crystal & symmetry & case & method & remark & result \\
\hline
gas-phase dissociative electron attachment e⁻ + Ru(allyl)Cl(CO) → RuCl(CO) + allyl⁻ & - & - & CCSD(T)//ωB97X-D3(BJ) & not checked against measurements; some of this molecule's thresholds have a large triples correction; a ground state's spin is unsure & thermochemical threshold at 0 K 3.02 eV \\
non-crystalline In–Ga–Zn oxide with [In]:[Ga]:[Zn] = 10:1:1 & - & O atom (neighbours In at 2.07 Å (which has 5 O), In at 2.08 Å (5 O), In at 2.17 Å (6 O); 2.62 Å from the defect) at an O vacancy (charge 0; the missing O was bonded to 3 In and 1 Zn; nearest metals In at 2.1 Å, In at 2.1 Å, Zn at 2.6 Å, In at 2.9 Å and Zn at 3.7 Å) & LAK with a full core hole on r2SCAN geometries & such values missed their lab check; a learned potential made the glass & chemical shift of the O K absorption edge onset vs. the same atom with the defect absent -0.66 eV; shift in the center of gravity of the O K-edge absorption relative to the same atom without the defect -0.09 eV \\
alpha-Al2O3 & R-3c & interstitial Mo, net spin 2 μB at charge +2 and 1 μB at charge +1 & HISS & such barriers missed their lab check, and real ones can be far lower & activation barrier for capture of an electron at charge +2, Marcus model 1.26 eV \\
amorphous Ga-Zn-O with Ga:Zn = 1:2 & - & Zn atom (bonded to 4 O; 2.29 Å from the defect) at interstitial H (charge -1; as H on metal; nearest metals Zn at 1.6 Å, Zn at 1.7 Å, Zn at 2.3 Å, Zn at 2.5 Å and Ga at 2.9 Å) & r2SCAN & not checked against measurements; a learned potential made the glass; usually not the lowest form at this charge; without the cell's charged background, about 0.2 eV higher per unit of positive charge; with the core hole its sign may differ & initial-state chemical shift of the Zn 1s binding energy from its mean in the defect-free film -0.55 eV; Zn 1s BE shift (initial state only, same atom, defective minus pristine) -0.06 eV \\
amorphous InGaZnO4 with 6.9 OH groups/nm² & - & adsorbed product of the step O-H* + O-GaEt2* → (O)2GaEt* + C2H6 (earlier: GaEt3 binds at O-H and loses Et as C2H6), areal coverage of 0.86 per square nanometer & r2SCAN on r2SCAN+rVV10 geometries & one small patch, and a learned potential made the glass; the surface is metastable, as it has a lower form; the product may have lower forms & adsorbate-induced VL shift vs. the surface before adsorption 0.33 eV \\
Ge(100)-(2×1) surface with every surface dimer terminated by one H per atom & - & etch step (*Ge)2(*GeH)GeCl + Cl(g) → (*Ge)2GeCl2 + *GeH• (Cl• breaking the Ge-Ge dimer bond), surface unit cell of 1.28 nm² & r2SCAN+rVV10 & this method missed its lab check on barriers; a barrierless path may exist; a lower path may exist; its electronic state is in doubt; semilocal DFT tends to lower or remove radicals' barriers; the etchant has already bound at the start; the saddle covers only part of the step; the saddle may be that of another motion & Eb,rev 0.42 eV \\
H/GaN(10-10) with 12.2 H atoms nm⁻² adsorbed on the originally clean surface & - & reaction 1/2 H2(g) → H(surface), surface unit cell of 0.99 nm² & rev-vdW-DF2//r2SCAN+rVV10 & not checked against measurements & mean reaction energy between zero coverage and this coverage -0.86 eV; average reaction energy from 8.1 per nm² to this coverage -0.80 eV \\
monoclinic ZrO2 & - & Ag_Zr, M_tot = 0 μ_B at q = -1, M_tot = 1 μ_B at q = -2 & r2SCAN & the host also self-traps holes; such values missed their lab check & FWHM at 0 K of the luminescence from hole capture by a centre of charge -2 0.45 eV \\